First-principles data

clean (100)-oriented TiN surface, surface Ti atom (bonded to 5 N, and to Cl of the adsorbate; 0.1 Å below the adsorbate-free surface's top heavy atom; one of 3 alike) beside the adsorbed product of the step ZrCl4 → ZrCl3* + Cl*, adsorbed at an areal density of 0.86/nm² by PBEsol ΔSCF on r2SCAN+rVV10 geometries (remark: its lab check passed, but had no case like this; its calibration, in a metal, may not carry over; the product may have lower forms) -> core-level Ti 2p3/2 binding energy (from the Fermi level, calibrated to one measured line) 454.81 eV